Simulation summary

Q: What does HSE give for ordered Ba$_{0.5}$Ca$_{0.5}$LiP [P$\bar{3}$m1]?
A: The calculated smallest direct gap is 1.740 eV.

Q: What does GLLB-SC give for tetragonal silicon disulfide [I$\bar{4}$2d]?
A: The calculated smallest direct gap is 5.423 eV.

Q: What does r2SCANh give for Al6As5Sb [P-4m2] (at 1 GPa)?
A: The calculated smallest direct gap is 1.863 eV.

Q: What does LDA give for CsMg4As3 [P4/mmm]?
A: The calculated smallest direct gap is 1.249 eV.

Task: estimate the HSE result for SrZn$_2$F$_6$ [C2/m].
Answer: calculated smallest direct gap 7.281 eV

Q: What does LDA give for CsRbV2N4 [F-43m] (-1% uniaxial strain along [110])?
A: The calculated smallest direct gap is 0.543 eV.

Q: What does ωB97X give for NaBeAs [P$\bar{6}$m2] (keeping the NaBeP lattice)?
A: The calculated smallest direct gap is 6.255 eV.

Q: What does HSE give for lead titanate (PbTiO$_3$) [Pm$\bar{3}$m] (keeping the PbWO$_3$ lattice)?
A: The calculated smallest direct gap is 2.797 eV.